Simulation summary

ωB97M-V//r2SCAN+rVV10 gives the reaction O-H* + AlMe2(OiPr) → O-AlMe(OiPr)* + CH4 (first ligand exchange) on hydroxylated HfO2(-111) (monoclinic) with 2.3 terminal OH, 2.3 bridging OH and 2.3 H2O per square nanometre (periodic surface cell, 1.31 nm²) (remark: r2SCAN+rVV10 missed its lab check on barriers) a relative energy of the transition state (zero = separated reactants) of -1.73 eV and a reverse barrier height with respect to the products in their adsorbed state of 2.58 eV.
RPBE-D3//r2SCAN+rVV10 predicts that adsorbed N on the (2×1)-reconstructed Si(100) surface with each dimer atom capped by one Br (0.85 adsorbates per nm²) (remark: not checked against measurements; distant slab atoms move, so it may depend on the cell's size; a bond of the surface opens) has an energy of adsorption, negative when adsorption is favorable of -4.51 eV and an E(adsorbate/surface) − E(surface) − ½E(N2) of 0.55 eV.
HSE06 (partly with r2SCAN force constants) + T-matrix and Boltzmann transport predicts that interstitial Mg in wurtzite AlN (P63mc) (neutral, 1e20 defects/cm³, averaged over directions) (remark: the same calculation in r2SCAN missed its lab check) has a lattice thermal conductivity κ_L at 300 K with the defect modeled as a massless force-constant perturbation of 130 W/(m·K).
r2SCAN on PBEsol geometries predicts that O atoms randomly occupying interstitial sites in Co (P63/mmc) (c = 3.1/100 per lattice site, FM starting guess) (remark: this functional tends to overestimate metals' moments) has a Fermi-level DOS per atom of 0.74 states/(eV atom).